Relaxed structures from a DFT study of an N vacancy near the interface of SiO2 on the polar faces of Al0.25Ga0.75N

They can include metastable forms and reference structures, such as a clean host or a free molecule. Learned potentials proposed many of the starting structures, and made any amorphous part.

A periodic cell (Al20Ga59H6N74O73Si33, charge -3), relaxed in r2SCAN:
265
Lattice="11.4786 0 0 -0.4415 11.4701 0 0.8757 -0.6175 24.9292" pbc="T T T"
N 2.259 8.862 0.391
N 8.455 7.207 0.487
N 4.585 11.076 0.536
N 9.358 4.181 0.633
N 5.392 7.948 0.641
N 6.206 4.918 0.69
N 3.258 5.74 0.668
N 0.115 6.467 0.654
N 1.829 0.434 0.807
N 7.184 1.926 0.808
N 0.988 3.419 0.791
N 10.712 9.586 0.787
N 7.748 10.343 0.783
N 10.331 1.154 0.872
N 4.09 2.725 0.894
Ga 7.99 5.426 1.243
Ga 1.877 7.049 1.233
Ga 10.257 7.737 1.22
Ga 4.055 9.313 1.184
Al 1.007 10.084 1.245
Ga 6.756 0.109 1.313
Ga 3.701 0.873 1.265
Ga 11.109 4.721 1.311
Al 4.981 6.192 1.347
Ga 7.178 8.541 1.296
Al 0.547 1.683 1.416
Ga 8.969 2.415 1.37
Ga 2.739 4 1.388
Al 9.445 10.877 1.399
Ga 5.869 3.193 1.455
N 1.051 10.001 3.137
N 6.729 0.118 3.242
N 3.675 0.887 3.217
N 11.12 4.718 3.241
N 7.986 5.472 3.21
N 4.962 6.241 3.235
N 1.927 7.037 3.2
N 10.228 7.745 3.175
N 7.11 8.51 3.22
N 4.06 9.246 3.159
N 0.571 1.682 3.263
N 8.925 2.436 3.296
N 2.756 4.034 3.303
N 9.396 10.823 3.255
N 5.867 3.239 3.35
Ga 1.89 0.353 3.824
Al 5.374 8.012 3.849
Al 2.333 8.785 3.846
Ga 10.73 9.529 3.843
Ga 10.271 1.153 3.903
Ga 7.16 1.907 3.939
Ga 4.077 2.695 3.901
Ga 0.986 3.467 3.927
Ga 9.347 4.233 3.916
Al 6.27 5 3.913
Al 3.215 5.776 3.892
Ga 0.121 6.507 3.862
Ga 8.467 7.247 3.881
Ga 7.611 10.303 3.892
Ga 4.521 11.048 3.873
N 1.853 0.359 5.731
N 5.359 8.052 5.738
N 2.353 8.764 5.741
N 10.246 1.146 5.813
N 4.07 2.709 5.807
N 0.95 3.482 5.842
N 9.394 4.241 5.846
N 6.271 4.997 5.795
N 3.182 5.789 5.777
N 0.145 6.478 5.809
N 8.466 7.267 5.812
N 10.707 9.534 5.764
N 7.557 10.334 5.817
N 4.532 11.041 5.801
N 7.132 1.873 5.852
Al 6.692 0.117 6.443
Ga 3.616 0.893 6.389
Ga 0.553 1.649 6.435
Al 1.887 7.024 6.426
Ga 10.252 7.761 6.446
Al 4.081 9.292 6.436
Ga 1.004 10.046 6.423
Ga 9.361 10.81 6.433
Ga 8.913 2.422 6.464
Ga 5.839 3.207 6.505
Ga 2.743 3.992 6.466
Al 11.137 4.73 6.454
Ga 8.024 5.486 6.52
Ga 4.955 6.277 6.516
Ga 7.116 8.535 6.49
N 3.518 0.994 8.248
N 6.687 0.138 8.294
N 0.55 1.618 8.344
N 11.132 4.706 8.325
N 1.891 7.01 8.302
N 4.132 9.268 8.305
N 0.998 10.099 8.338
N 9.347 10.8 8.34
N 8.894 2.417 8.37
N 5.81 3.235 8.448
N 2.775 3.966 8.393
N 10.225 7.765 8.362
N 7.079 8.501 8.43
N 7.976 5.457 8.455
N 5.009 6.265 8.49
Ga 10.239 1.13 8.949
Al 1.863 0.38 8.975
Al 4.049 2.673 8.961
Ga 0.988 3.412 9.01
Ga 9.367 4.191 9.031
Ga 0.107 6.511 8.963
Ga 2.35 8.837 9.005
Ga 10.716 9.554 9.04
Ga 7.539 10.332 8.997
Ga 4.445 11.146 9.045
Ga 7.133 1.863 9.074
Ga 3.211 5.741 9.082
Ga 8.463 7.263 9.097
Al 5.351 8.051 9.149
Al 6.264 4.964 9.157
N 1.907 0.422 10.828
N 4.08 2.602 10.821
N 10.262 1.144 10.851
N 0.966 3.349 10.934
N 9.406 4.122 10.944
N 0.164 6.531 10.878
N 2.418 8.727 10.876
N 10.647 9.548 10.936
N 7.546 10.336 10.897
N 7.227 1.843 11.012
N 8.482 7.221 11.025
Ga 3.828 0.614 11.061
N 6.284 4.919 11.119
N 3.171 5.713 11.071
N 5.353 8.041 11.109
Al 1.888 7.048 11.306
Ga 9.346 10.824 11.373
Al 0.573 1.551 11.469
Ga 11.202 4.714 11.498
Al 8.985 2.37 11.554
Ga 5.802 3.041 11.576
Ga 2.747 3.812 11.643
Ga 7.183 8.558 11.63
Ga 8.135 5.417 11.697
Ga 10.284 7.799 11.69
Ga 4.95 6.221 11.839
Al 3.943 9.161 11.878
Ga 6.789 0.14 12.037
Ga 0.971 10.113 12.083
O 4.504 10.864 12.12
O 11.712 1.212 13.14
O 5.523 2.102 13.167
H 2.745 3.77 13.17
H 10.381 7.804 13.217
O 9.227 2.176 13.272
O 11.399 5.124 13.259
O 8.7 5.293 13.435
O 3.205 8.58 13.384
O 7.481 9.006 13.399
O 5.028 6.189 13.715
O 9.11 11.111 13.723
Si 7.482 10.56 13.841
Si 10.305 1.156 13.906
Si 10.114 5.237 14.2
Si 5.36 2.396 14.721
Si 3.238 9.01 14.929
O 4.166 10.333 15.031
O 3.84 2.822 15.069
O 6.474 3.539 15.06
Si 4.412 6.311 15.195
O 10.179 6.524 15.242
O 10.243 4.009 15.265
O 3.087 5.334 15.296
O 6.853 10.634 15.356
O 10.698 1.472 15.461
O 5.673 1.152 15.705
O 1.274 3.283 15.683
O 3.928 7.774 15.689
Si 2.8 3.817 15.781
O 1.86 9.274 15.789
Si 5.355 11.028 15.855
Si 11.192 2.939 15.977
O 7.983 5.412 16.174
Si 7.33 3.92 16.349
Si 9.103 6.58 16.419
O 5.435 6.033 16.458
O 8.641 8.147 16.616
O 10.908 9.585 16.705
O 8.385 2.791 16.833
Si 0.978 9.288 17.132
O 3.182 3.791 17.348
Si 9.464 9.305 17.4
O 5.12 10.573 17.39
O 10.865 2.976 17.59
O 6.315 3.968 17.634
O 8.563 10.634 17.694
Si 5.849 5.49 17.923
O 9.698 6.182 17.885
O 1.048 7.891 18.003
Si 9.342 2.83 18.147
O 1.493 10.479 18.15
Si 3.239 4.567 18.736
O 7.133 6.139 18.732
Si 5.489 -0.437 18.926
O 1.949 5.521 18.913
O 4.56 5.504 18.894
O 9.868 8.81 18.899
Si 8.554 -0.02 19.046
O 9.171 1.466 18.988
Si 8.68 5.672 19.041
O 4.525 0.866 19.081
O 8.892 4.061 19.125
O 6.977 0.048 19.295
Si 1.495 7.018 19.299
Si 1.721 -0.443 19.667
O 3.336 3.368 19.795
O 4.551 9.741 19.804
O 2.122 1.103 19.904
Si 3.59 1.802 20.033
O 2.765 7.761 19.975
O 11.22 10.821 20.086
Si 10.021 9.755 20.205
O 8.695 10.655 20.346
O 9.127 6.365 20.428
O 11.776 6.786 20.398
Si 3.351 9.09 20.685
O 2.169 10.191 20.725
Si 10.383 7.066 21.158
O 10.253 8.666 21.355
O 4.336 1.87 21.459
O 5.762 -0.269 22.068
O 3.664 8.679 22.233
Si 5.238 1.155 22.565
O 10.233 6.479 22.698
O 6.173 8.638 23.104
O 5.317 4.172 23.196
O 11.491 4.236 23.239
O 1.547 7.33 23.184
O 6.441 1.943 23.316
O 10.161 1.924 23.327
O 8.761 4.105 23.305
O 2.731 4.746 23.283
O 1.52 0.899 23.425
O 7.425 6.274 23.364
O 8.175 -0.548 23.508
O 4.701 6.606 23.477
Si 2.675 8.408 23.513
O 8.749 8.354 23.494
Ga 5.994 10.366 23.509
O 10.308 10.381 23.545
Ga 1.15 5.591 23.641
O 1.976 9.892 23.591
O 4.101 0.675 23.695
Ga 7.001 3.733 23.689
Si 8.972 6.778 23.688
Ga 11.256 0.616 23.837
Si 10.184 3.468 23.75
Si 4.184 5.091 23.803
Si 6.157 7.243 23.799
Si 8.843 9.881 23.948
Si 2.683 -0.033 23.984
H 8.024 1.279 24.712
H 1.888 2.8 24.695
H 11.53 9.05 24.695
H 5.049 2.161 24.812

A periodic cell (Al20Ga59H6N74O73Si33, charge -3), relaxed in r2SCAN:
265
Lattice="11.4786 0 0 -0.4415 11.4701 0 0.8757 -0.6175 24.9292" pbc="T T T"
N 2.267 8.835 0.389
N 8.462 7.179 0.47
N 4.587 11.049 0.545
N 9.364 4.149 0.631
N 0.124 6.436 0.648
N 5.394 7.914 0.643
N 6.21 4.88 0.696
N 3.264 5.704 0.669
N 1.837 0.401 0.81
N 7.186 1.893 0.82
N 0.998 3.382 0.8
N 10.722 9.556 0.789
N 7.746 10.313 0.785
N 10.337 1.129 0.883
N 4.096 2.686 0.909
Ga 7.995 5.396 1.233
Ga 1.886 7.019 1.229
Ga 10.263 7.705 1.208
Ga 4.06 9.283 1.188
Ga 6.755 0.076 1.326
Ga 3.704 0.837 1.284
Ga 11.118 4.688 1.304
Al 4.985 6.157 1.347
Ga 7.182 8.507 1.29
Al 1.017 10.053 1.252
Al 0.558 1.646 1.428
Ga 8.971 2.386 1.375
Ga 2.749 3.962 1.399
Al 9.448 10.845 1.394
Ga 5.87 3.157 1.471
N 1.061 9.97 3.149
N 3.682 0.842 3.237
N 11.125 4.676 3.234
N 7.986 5.432 3.202
N 4.965 6.199 3.236
N 1.933 6.996 3.199
N 10.232 7.706 3.164
N 7.113 8.472 3.217
N 4.065 9.21 3.169
N 6.727 0.079 3.257
N 0.586 1.635 3.278
N 8.924 2.396 3.301
N 2.766 3.983 3.317
N 9.398 10.784 3.252
N 5.861 3.192 3.37
Al 5.377 7.97 3.846
Al 2.338 8.743 3.85
Ga 10.736 9.49 3.832
Ga 1.909 0.317 3.862
Ga 10.277 1.115 3.899
Ga 4.076 2.637 3.941
Ga 0.99 3.427 3.931
Ga 9.349 4.197 3.906
Al 6.271 4.955 3.912
Al 3.218 5.73 3.891
Ga 0.123 6.466 3.851
Ga 8.47 7.206 3.868
Ga 7.615 10.265 3.891
Ga 4.524 11.008 3.899
Ga 7.161 1.865 3.953
N 5.358 8.001 5.738
N 2.358 8.715 5.747
N 1.89 0.326 5.782
N 10.258 1.107 5.808
N 0.949 3.439 5.843
N 9.392 4.201 5.834
N 6.268 4.94 5.792
N 3.181 5.731 5.775
N 0.141 6.433 5.796
N 8.467 7.221 5.797
N 10.716 9.495 5.753
N 7.564 10.294 5.819
N 4.539 10.99 5.839
N 7.131 1.824 5.87
N 4.058 2.624 5.861
Ga 0.56 1.61 6.449
Ga 8.921 2.385 6.45
Al 11.133 4.687 6.446
Al 1.882 6.966 6.409
Ga 10.251 7.72 6.43
Al 4.084 9.234 6.437
Ga 1.005 10.006 6.429
Ga 9.375 10.772 6.415
Al 6.703 0.068 6.46
Ga 3.643 0.82 6.512
Ga 5.829 3.159 6.527
Ga 2.738 3.937 6.483
Ga 8.02 5.441 6.511
Ga 4.952 6.218 6.505
Ga 7.123 8.487 6.469
N 6.689 0.082 8.329
N 11.118 4.662 8.314
N 1.88 6.941 8.28
N 10.215 7.73 8.342
N 4.131 9.208 8.321
N 0.999 10.055 8.337
N 9.365 10.769 8.318
N 3.616 0.839 8.449
N 0.578 1.571 8.353
N 8.9 2.381 8.351
N 2.768 3.888 8.402
N 7.961 5.414 8.442
N 7.083 8.456 8.402
N 5.789 3.182 8.464
N 4.997 6.202 8.469
Ga 10.246 1.095 8.944
Ga 0.084 6.465 8.941
Ga 7.138 1.85 9.043
Ga 0.975 3.374 9.021
Ga 9.354 4.157 9.024
Ga 2.316 8.759 8.957
Ga 10.713 9.517 9.033
Ga 7.587 10.271 8.973
Ga 4.514 11.003 9.036
Al 1.86 0.317 9.074
Al 4.036 2.616 9.084
Ga 3.201 5.676 9.081
Ga 8.46 7.216 9.08
Al 5.371 7.967 9.115
Al 6.251 4.914 9.163
N 10.169 1.139 10.84
N 2.367 8.708 10.827
N 1.718 0.354 10.872
N 4.011 2.695 10.898
N 0.913 3.338 10.938
N 9.363 4.109 10.937
N 11.596 6.51 10.851
N 10.632 9.513 10.925
N 7.6 10.279 10.859
O 4.655 10.776 10.942
N 7.173 1.832 10.959
N 8.463 7.195 11.002
N 5.359 7.977 11.044
N 6.27 4.904 11.114
N 3.131 5.736 11.056
Al 1.831 7.039 11.268
Ga 9.36 10.809 11.402
Al 0.453 1.549 11.453
Al 8.908 2.369 11.539
Ga 11.157 4.699 11.494
Ga 5.744 3.026 11.589
Ga 7.17 8.519 11.6
Al 3.972 9.188 11.619
Ga 2.69 3.863 11.672
Ga 8.1 5.405 11.696
Ga 10.253 7.771 11.678
Ga 6.776 0.081 11.786
Ga 4.925 6.197 11.813
Ga 0.925 10.065 12.002
Ga 3.301 0.848 12.164
O 11.61 1.237 13.134
O 5.655 2.19 13.229
H 2.575 3.906 13.199
O 11.371 5.163 13.241
H 10.305 7.796 13.203
O 9.127 2.218 13.265
O 3.434 8.985 13.268
O 8.679 5.344 13.432
O 7.38 9.007 13.376
O 9.433 -0.319 13.613
O 4.959 6.207 13.683
Si 7.36 10.576 13.744
Si 10.203 1.198 13.892
Si 10.095 5.291 14.191
Si 5.388 2.524 14.751
Si 3.282 9.216 14.845
O 3.851 2.94 15.045
O 6.457 3.708 15.072
O 4.145 10.551 15.123
O 10.222 4.058 15.248
Si 4.368 6.399 15.164
O 10.187 6.58 15.229
O 3.043 5.428 15.337
O 6.827 10.779 15.27
O 10.618 1.516 15.445
O 3.897 7.899 15.53
O 1.255 3.312 15.659
O 1.874 9.393 15.708
O 5.715 1.327 15.802
Si 2.774 3.886 15.772
Si 5.825 -0.271 15.894
Si 11.166 2.978 15.951
O 7.978 5.536 16.18
Si 7.325 4.045 16.357
O 5.393 6.186 16.446
Si 9.118 6.683 16.409
O 8.684 8.258 16.592
O 10.946 9.691 16.699
O 8.36 2.897 16.836
Si 1.026 9.362 17.078
O 3.143 3.833 17.346
Si 9.503 9.407 17.395
O 5.252 10.665 17.413
O 10.849 3.034 17.567
O 6.299 4.103 17.63
O 8.591 10.728 17.705
Si 5.827 5.624 17.902
O 9.697 6.287 17.882
O 1.083 7.941 17.925
Si 9.329 2.924 18.139
O 1.564 10.516 18.134
Si 3.242 4.625 18.724
O 7.117 6.264 18.715
O 1.943 5.568 18.917
O 4.533 5.607 18.866
O 9.903 8.893 18.89
Si 5.552 -0.392 18.957
O 9.16 1.568 18.994
Si 8.662 5.778 19.023
Si 8.594 0.064 19.072
O 4.578 0.905 19.095
O 8.884 4.166 19.107
Si 1.491 7.081 19.25
O 7.026 0.091 19.381
Si 1.789 -0.386 19.644
O 3.415 3.43 19.786
O 4.599 9.76 19.788
O 2.161 1.173 19.855
O 2.744 7.843 19.936
Si 3.633 1.856 20.023
O 11.298 10.858 20.081
Si 10.076 9.821 20.205
O 11.759 6.863 20.34
O 9.103 6.462 20.416
O 8.779 10.756 20.359
Si 3.382 9.133 20.67
O 2.253 10.289 20.724
Si 10.384 7.126 21.139
O 10.272 8.726 21.358
O 4.344 1.887 21.47
O 5.749 -0.283 22.075
O 3.672 8.669 22.211
Si 5.234 1.147 22.57
O 10.241 6.492 22.666
O 6.163 8.621 23.119
O 5.33 4.156 23.193
O 11.486 4.228 23.235
O 1.567 7.304 23.171
O 6.444 1.918 23.328
O 10.168 1.903 23.325
O 8.765 4.089 23.308
O 2.737 4.711 23.284
O 1.521 0.873 23.434
O 7.426 6.256 23.356
O 8.175 -0.568 23.509
O 4.696 6.583 23.48
O 8.744 8.336 23.486
Si 2.692 8.386 23.498
Ga 5.991 10.352 23.514
Ga 1.162 5.568 23.634
O 1.989 9.868 23.585
O 10.31 10.36 23.572
O 4.096 0.668 23.698
Si 10.188 3.447 23.748
Ga 7.007 3.703 23.695
Si 8.978 6.759 23.667
Ga 11.259 0.597 23.848
Si 4.189 5.062 23.803
Si 6.157 7.219 23.8
Si 2.688 -0.057 23.986
Si 8.839 9.859 23.951
H 8.02 1.245 24.725
H 1.904 2.754 24.704
H 11.545 9.025 24.697
H 5.054 2.116 24.826

A periodic cell (Al20Ga59H6N74O73Si33, charge +3), relaxed in r2SCAN:
265
Lattice="11.4786 0 0 -0.4415 11.4701 0 0.8757 -0.6175 24.9292" pbc="T T T"
N 8.478 7.169 0.482
N 2.285 8.822 0.461
N 4.602 11.054 0.601
N 9.385 4.145 0.705
N 3.278 5.702 0.741
N 0.146 6.434 0.724
N 5.403 7.915 0.701
N 6.223 4.881 0.769
N 1.865 0.404 0.881
N 7.205 1.889 0.892
N 1.016 3.379 0.868
N 10.736 9.55 0.855
N 7.759 10.309 0.851
N 10.351 1.122 0.954
N 4.116 2.681 0.979
Ga 10.272 7.698 1.23
Ga 4.077 9.286 1.215
Ga 3.727 0.833 1.32
Ga 11.138 4.685 1.345
Ga 8.013 5.399 1.251
Ga 1.906 7.016 1.275
Ga 7.2 8.498 1.303
Al 1.035 10.05 1.278
Ga 6.77 0.068 1.356
Ga 8.992 2.381 1.418
Ga 2.768 3.96 1.436
Al 5.001 6.159 1.39
Al 9.463 10.839 1.436
Al 0.574 1.641 1.469
Ga 5.892 3.157 1.515
N 10.25 7.698 3.227
N 4.088 9.206 3.244
N 1.078 9.96 3.213
N 6.752 0.066 3.327
N 3.707 0.834 3.313
N 0.604 1.625 3.345
N 11.152 4.666 3.304
N 8.012 5.431 3.259
N 4.986 6.197 3.307
N 1.954 6.986 3.283
N 7.139 8.464 3.269
N 9.419 10.772 3.321
N 8.948 2.385 3.377
N 5.886 3.185 3.442
N 2.788 3.975 3.384
Ga 1.927 0.303 3.867
Ga 10.298 1.098 3.925
Ga 9.37 4.195 3.92
Al 6.301 4.955 3.932
Al 3.244 5.721 3.921
Ga 0.142 6.459 3.868
Ga 8.489 7.201 3.893
Al 5.406 7.967 3.869
Al 2.362 8.735 3.877
Ga 10.755 9.478 3.855
Ga 7.639 10.248 3.911
Ga 4.552 10.996 3.919
Ga 7.183 1.851 3.975
Ga 4.098 2.636 3.951
Ga 1.014 3.418 3.953
N 1.915 0.306 5.832
N 5.397 7.997 5.808
N 2.383 8.701 5.823
N 10.738 9.483 5.825
N 10.288 1.077 5.883
N 7.158 1.809 5.938
N 4.087 2.623 5.92
N 0.981 3.419 5.91
N 9.42 4.193 5.885
N 6.305 4.94 5.851
N 3.216 5.712 5.853
N 0.159 6.417 5.869
N 8.487 7.217 5.869
N 7.593 10.278 5.897
N 4.573 10.977 5.93
Ga 0.592 1.59 6.44
Ga 8.957 2.382 6.43
Al 1.899 6.945 6.408
Ga 10.272 7.704 6.44
Al 4.113 9.213 6.44
Ga 1.027 9.991 6.422
Ga 9.393 10.745 6.447
Al 6.748 0.055 6.478
Ga 3.665 0.818 6.457
Ga 5.865 3.159 6.501
Ga 2.762 3.918 6.487
Al 11.157 4.664 6.454
Ga 8.063 5.433 6.527
Ga 4.997 6.218 6.502
Ga 7.156 8.48 6.508
N 1.905 6.909 8.328
N 6.732 0.065 8.438
N 0.625 1.533 8.398
N 8.949 2.366 8.361
N 11.155 4.612 8.367
N 10.239 7.714 8.402
N 4.15 9.189 8.403
N 1.033 10.036 8.393
N 9.378 10.727 8.432
N 3.64 0.842 8.464
N 5.828 3.186 8.495
N 2.799 3.857 8.502
N 8.018 5.405 8.507
N 5.046 6.221 8.54
N 7.11 8.46 8.521
Ga 10.281 1.088 8.909
Ga 0.087 6.419 8.92
Ga 2.333 8.71 8.897
Ga 4.511 11.005 8.874
Al 1.907 0.302 9.02
Ga 7.201 1.891 8.984
Al 4.116 2.589 9.018
Ga 0.975 3.321 9.013
Ga 9.388 4.12 9.047
Ga 3.26 5.675 8.996
Ga 10.749 9.475 9.015
Ga 8.489 7.202 9.121
Ga 7.612 10.24 9.057
Al 6.306 4.916 9.151
Al 5.407 7.977 9.185
N 10.275 1.116 10.809
N 11.598 6.433 10.843
N 2.331 8.622 10.833
N 1.902 0.28 10.915
N 7.26 1.879 10.94
N 4.089 2.583 10.931
N 9.422 4.023 10.991
N 10.772 9.503 11.013
N 0.974 3.209 11.077
N 6.316 4.89 11.124
N 3.189 5.677 11.084
N 8.497 7.218 11.082
N 7.604 10.303 11.133
Al 1.827 6.902 11.21
N 5.326 8.07 11.205
O 4.498 10.965 11.192
Ga 2.735 3.848 11.287
Ga 9.467 10.827 11.391
Ga 6.739 0.179 11.506
Ga 11.182 4.638 11.534
Ga 1.109 9.972 11.528
Al 0.495 1.381 11.568
Al 9.015 2.271 11.602
Ga 5.866 3.051 11.624
Ga 8.167 5.368 11.694
Ga 10.306 7.695 11.72
Al 3.876 9.249 11.699
Ga 3.519 0.944 11.842
Ga 4.997 6.183 11.83
Ga 7.2 8.482 11.809
O 11.491 0.514 13.064
O 5.647 1.858 13.086
O 2.627 9.658 13.06
O 11.528 5.204 13.232
H 10.572 7.872 13.22
H 3.182 0.926 13.331
O 9.135 1.671 13.254
O 8.825 5.266 13.378
O 5.088 6.041 13.64
O 7.539 8.675 13.626
Si 10.221 0.782 14.073
Si 10.225 5.283 14.168
O 9.096 10.753 14.358
Si 5.432 2.339 14.638
O 3.457 7.795 14.609
Si 3.021 9.338 14.648
O 6.497 3.568 14.763
Si 7.966 9.658 14.793
O 4.3 10.314 14.777
O 3.903 2.841 14.916
Si 4.205 6.392 14.946
O 3.015 5.278 15.092
O 10.191 6.634 15.125
O 10.328 4.024 15.156
O 10.774 1.459 15.42
O 6.753 10.371 15.542
O 5.786 1.114 15.628
O 1.314 3.19 15.577
Si 2.824 3.784 15.712
O 7.794 5.762 15.814
O 1.928 9.547 15.801
Si 11.222 2.944 15.935
Si 5.287 10.988 15.868
Si 7.224 4.213 16.052
Si 8.97 6.838 16.126
O 8.689 8.647 16.089
O 5.059 6.582 16.337
O 8.298 3.159 16.618
O 11.02 9.78 16.637
O 6.075 4.348 17.18
Si 1.061 9.445 17.178
O 3.139 3.862 17.271
Si 9.567 9.654 17.296
O 4.733 10.595 17.315
O 10.763 3.063 17.496
O 8.673 10.979 17.495
Si 5.612 5.814 17.694
O 9.386 6.675 17.652
O 1.076 7.987 17.904
Si 9.196 3.103 17.979
O 1.549 10.587 18.222
O 6.922 6.428 18.465
Si 3.15 4.634 18.689
O 4.42 5.649 18.747
O 8.845 1.774 18.818
O 8.785 4.419 18.838
Si 8.463 6.009 18.841
O 9.743 9.029 18.754
Si 5.344 -0.417 18.879
Si 8.471 0.21 18.878
O 1.837 5.571 18.864
O 6.903 -0.028 18.969
O 4.499 0.944 19.11
Si 1.412 7.09 19.254
O 3.346 3.444 19.74
Si 1.717 -0.355 19.756
O 4.46 9.779 19.791
O 2.117 1.185 20.001
O 2.662 7.814 19.969
O 11.189 10.9 20.045
Si 3.588 1.889 20.088
Si 9.914 9.932 20.128
O 8.93 6.626 20.236
O 11.597 6.949 20.243
O 8.655 10.933 20.171
Si 3.285 9.114 20.714
O 2.118 10.235 20.809
Si 10.213 7.201 21.049
O 10.037 8.805 21.252
O 4.357 1.951 21.499
O 5.774 -0.234 22.077
O 3.645 8.655 22.232
O 10.099 6.502 22.53
Si 5.238 1.183 22.601
O 5.345 4.186 23.246
O 1.555 7.305 23.241
O 6.127 8.642 23.186
O 11.457 4.294 23.299
O 6.441 1.937 23.394
O 10.181 1.917 23.397
O 8.773 4.128 23.402
O 2.742 4.682 23.361
O 7.383 6.258 23.392
O 1.531 0.868 23.515
Si 2.705 8.368 23.549
Ga 6 10.386 23.52
O 8.189 -0.561 23.573
O 4.656 6.606 23.556
O 8.728 8.331 23.551
O 10.325 10.347 23.637
O 4.112 0.67 23.732
Ga 7.012 3.717 23.74
Ga 1.188 5.567 23.691
Si 8.945 6.742 23.66
O 2.018 9.855 23.683
Si 10.197 3.463 23.81
Si 6.131 7.231 23.846
Ga 11.263 0.593 23.895
Si 4.192 5.066 23.86
Si 2.709 -0.058 24.043
Si 8.847 9.853 24.004
H 8.04 1.248 24.795
H 1.925 2.748 24.771
H 11.556 9.025 24.761
H 5.087 2.105 24.893
